DFT results

Q: What does HSE06 hybrid DFT give for monoclinic Sr<sub>3</sub>K<sub>2</sub>Br<sub>8</sub> (C2/m)?
A: The calculated smallest direct band-gap energy E<sub>g</sub>,dir is 5.77 eV and the bandgap calculated with spin–orbit coupling (SOC) is 5.66 eV.

Task: estimate the HSE06 hybrid DFT result for MgTiV(PO4)3 (Cc).
Answer: calculated smallest direct band-gap energy E<sub>g</sub>,dir 2.62 eV

Q: What does r2SCAN+U give for monoclinic Ti<sub>3</sub>Y<sub>3</sub>O<sub>8</sub>Se<sub>2</sub> (P2<sub>1</sub>/m)?
A: The calculated smallest direct band-gap energy E<sub>g</sub>,dir is 0.89 eV.

Q: What does HSE06 hybrid DFT give for rhombohedral Ta<sub>2</sub>Ra<sub>3</sub>O<sub>8</sub> (R-3m)?
A: The calculated smallest direct band-gap energy E<sub>g</sub>,dir is 5.82 eV, the bandgap calculated with spin–orbit coupling (SOC) is 5.69 eV and the calculated spin-orbit-corrected direct band-gap energy is 5.78 eV.

Q: What does r2SCAN+rVV10 give for monoclinic AcK<sub>2</sub>SbTe<sub>4</sub> (P2/m)?
A: The calculated smallest direct band-gap energy E<sub>g</sub>,dir is 1.63 eV and the bandgap calculated with spin–orbit coupling (SOC) is 1.21 eV.

Task: estimate the HSE06 hybrid DFT result for orthorhombic NbNa<sub>3</sub>OF<sub>6</sub> (P2<sub>1</sub>2<sub>1</sub>2<sub>1</sub>).
Answer: calculated smallest direct band-gap energy E<sub>g</sub>,dir 7.23 eV and bandgap calculated with spin–orbit coupling (SOC) 7.20 eV

Task: estimate the HSE06 hybrid DFT result for monoclinic C<sub>14</sub>H<sub>12</sub>Cl<sub>2</sub>N<sub>2</sub> (P2<sub>1</sub>/c).
Answer: calculated smallest direct band-gap energy E<sub>g</sub>,dir 2.97 eV and bandgap calculated with spin–orbit coupling (SOC) 2.93 eV

Q: What does HSE06 hybrid DFT give for orthorhombic MnSrBaS<sub>3</sub> (Pnma)?
A: The calculated smallest direct band-gap energy E<sub>g</sub>,dir is 2.77 eV.

Task: estimate the GW (G0W0@HSE06) result for Ba3CaSi2 (Ibam).
Answer: calculated smallest direct band-gap energy E<sub>g</sub>,dir 0.46 eV, spectral weight of the quasiparticle peak at the VBM 0.70, quasiparticle renormalization factor Z at the CBM 0.72, bandgap calculated with spin–orbit coupling (SOC) 0.46 eV and calculated spin-orbit-corrected direct band-gap energy 0.46 eV

Task: estimate the HSE06 hybrid DFT result for orthorhombic Ni<sub>4</sub>ZnO<sub>5</sub> (Immm).
Answer: calculated smallest direct band-gap energy E<sub>g</sub>,dir 3.85 eV

Q: What does HSE06 hybrid DFT give for Rb3CuHg2Cl8 (P-3m1)?
A: The calculated smallest direct band-gap energy E<sub>g</sub>,dir is 1.67 eV, the bandgap calculated with spin–orbit coupling (SOC) is 1.64 eV and the calculated spin-orbit-corrected direct band-gap energy is 1.64 eV.

Q: What does GW (G0W0@r2SCAN) give for trigonal palladium metaarsenate (P-31m)?
A: The calculated smallest direct band-gap energy E<sub>g</sub>,dir is 3.18 eV, the spectral weight of the quasiparticle peak at the VBM is 0.72 and the quasiparticle renormalization factor Z at the CBM is 0.70.

Q: What does HSE06 hybrid DFT give for orthorhombic Ir<sub>2</sub>CaO<sub>6</sub> (Pnma)?
A: The calculated smallest direct band-gap energy E<sub>g</sub>,dir is 0.91 eV.

Q: What does HSE06 hybrid DFT give for monoclinic Bi<sub>2</sub>SrBaO<sub>6</sub> (P2<sub>1</sub>)?
A: The calculated smallest direct band-gap energy E<sub>g</sub>,dir is 1.99 eV, the bandgap calculated with spin–orbit coupling (SOC) is 1.02 eV and the calculated spin-orbit-corrected direct band-gap energy is 1.85 eV.

Task: estimate the HSE06 hybrid DFT result for monoclinic HoLa<sub>2</sub>Tl<sub>3</sub>Te<sub>6</sub> (C2/m) (remark: 4f levels left out).
Answer: calculated smallest direct band-gap energy E<sub>g</sub>,dir 1.82 eV

Q: What does GW (G0W0@r2SCAN) give for rhombohedral LuTlS<sub>2</sub> (R-3m)?
A: The calculated smallest direct band-gap energy E<sub>g</sub>,dir is 3.58 eV, the spectral weight of the quasiparticle peak at the VBM is 0.78, the quasiparticle renormalization factor Z at the CBM is 0.81, the bandgap calculated with spin–orbit coupling (SOC) is 1.95 eV and the calculated spin-orbit-corrected direct band-gap energy is 3.43 eV.